Nb5Ru6Al (Immm), 99Ru Mössbauer resonance
functional: r²SCAN
site-averaged isomer shift δ_IS (rel. to Ru metal): -0.06 mm/s

Cs3PdAu2Br9 (P-3m1)
functional: r²SCAN+rVV10
ratio of absorption cross-section to particle volume for a small sphere suspended in water at wavelengths of 400 to 700 nm: 25 μm²/μm³
ratio of absorption cross-section to particle volume for a small sphere suspended in water at wavelengths of 700 to 1350 nm: 31 μm²/μm³